First-principles data

hybrid DFT (HSE06) predicts that nitrogen incorporated in place of oxygen in an amorphous InGaZnO4 network quenched at 3 kelvin per picosecond (on the site of the oxygen atom that had bonds of 1.87, 2.06 and 2.12 Å to Ga, Zn and In, EF at the bottom of the conduction band, with respect to ½N2 and ½O2) (remark: a learned potential made the glass; not checked against measurements, and a related check on crystals missed; a single hole may be bound too weakly; one site in one model) has a formation energy in charge state 0 of 4.52 eV.
optB88-vdW//rev-vdW-DF2 predicts that MoH(EtCp) adsorbed on Mo(110) (remark: the same calculation in rev-vdW-DF2 missed its lab check) has an E_f [reference phases: Mo(s), CH4(g), H2(g)] of 4.99 eV.
hybrid DFT (HSE06) gives O interstitial in an amorphous In-Zn mixed oxide (In:Zn = 1:3 by moles of metal) (at a site where it rests at charge 0 as a peroxide ion, with O bonded to Zn at 1.94 Å, In at 2.17 Å, and O bonded to Zn at 1.98 Å, In at 2.24 Å, In at 2.63 Å, Fermi level at the conduction band minimum, against ½O2) (remark: a learned potential made the glass; not checked against measurements, and a related check on crystals missed; one site in one model; includes a lasting rearrangement of the glass) a formation energy in charge state -2 of -0.28 eV.
RPBE//rev-vdW-DF2 predicts that CNC(CH2)NC adsorbed on N-precovered Ru(0001) with 3.9 N atoms per nm² (slab area 1.02 × 10⁻¹⁴ cm² per cell) (remark: the same calculation in rev-vdW-DF2 missed its lab check on clean surfaces; the layer rearranges into a higher form than its reference, and a lower one may exist; the search may have missed a lower arrangement of the layer) has a ΔE_form with CH4, NH3 and H2 gases as the energy reference of 8.59 eV and an adsorption energy difference from the bare surface (positive if weaker) of 1.18 eV.
rev-vdW-DF2 gives SiC(CH3)(NCH3)2 on Co(0001) (remark: this method missed its lab check; some starts fell apart, so it may be short-lived) a formation energy referenced to gas-phase CH4, NH3, SiH4 and H2 of 3.45 eV.
rev-vdW-DF2 gives IrO adsorbed on Ir(211) (remark: this method missed its lab check) an E_f [reference phases: Ir(s), H2O(g), H2(g)] of 0.21 eV.
hybrid DFT (HSE06) gives a-In-Ga-Zn-O (In:Ga:Zn = 2:2:1) containing an F_i defect (fluoride site at q = -1, bond lengths F–In 2.19 and 2.21 Å, F–Ga 2.21 Å, EF at the CBM, referenced to ½F2) (remark: a learned potential made the glass; not checked against measurements; one site in one model) a formation energy in charge state -1 of -3.02 eV.
optB88-vdW//rev-vdW-DF2 gives ring fragment cyclo[CH2CH2CH2CHCHCH] adsorbed on the Si-terminated Mo5Si3(110) facet (remark: the same calculation in rev-vdW-DF2 missed its lab check) a formation energy relative to CH4(g) and H2(g) of 4.51 eV.